Calculated properties

Q: What does HSE06@PBE give for the (001) surface of α-cristobalite SiO2 (P41212) (7.0 Å film)?
A: The IP is 9.45 eV.
As measured, SiO2 (amorphous) has an ionisation energy of 9.4 eV.

Q: What does GGA-PBEsol give for the (11-20) AlBNP surface (P3m1) (11.1 Å thin film)?
A: The IP is 5.00 eV.

Task: estimate the LDA result for the (110) YScInN3 surface (I4mm) (7.0 Å thin film).
Answer: IP 4.06 eV

Q: What does GGA-PBEsol give for the (010) LiBO2 surface (P21/c) (6.6 Å thin film)?
A: The IP is 6.36 eV.

Task: estimate the GGA-PBEsol result for the (11-20) ScAlN2 surface (R-3m) (9.1 Å thin film).
Answer: IP 3.78 eV

Q: What does GGA-PBE give for the (001) Cs2CdF4 surface (I4/mmm) (14.9 Å thin film)?
A: The IP is 5.51 eV.

Q: What does HSE06@PBE give for the (110) AgO4I surface (I-42m) (14.7 Å thin film)?
A: The IP is 7.98 eV.

Task: estimate the HSE result for the (11-20) surface of PbMgSeTe (R3m) (6.4 Å film).
Answer: IP 5.03 eV